DFT results

orthorhombic Ti3MoIn2 (Cmmm, No. 65) / DFT (r2SCAN) / interband ε2 (0.5 eV): 47 / interband ε2 (0.75 eV): 38 / interband ε2 (1 eV): 28 / interband ε2 (1.25 eV): 26 / interband ε2 (1.5 eV): 26 / interband ε2 (2 eV): 28
tetragonal La2ScInO (P4/mmm, No. 123) / DFT (r2SCAN) / interband ε2 (0.5 eV): 24 / interband ε2 (0.75 eV): 39 / interband ε2 (1 eV): 36 / interband ε2 (1.25 eV): 32 / interband ε2 (1.5 eV): 24 / interband ε2 (2 eV): 17
L21 Au2HfIn / DFT (r2SCAN) / interband ε2 (0.5 eV): 13 / interband ε2 (0.75 eV): 12 / interband ε2 (1 eV): 18 / interband ε2 (1.25 eV): 22 / interband ε2 (1.5 eV): 41 / interband ε2 (2 eV): 23
La2RhIr3Ga4 (P-4m2) / DFT (r2SCAN) / interband ε2 (3 eV): 15 / interband ε2 (5 eV): 7.3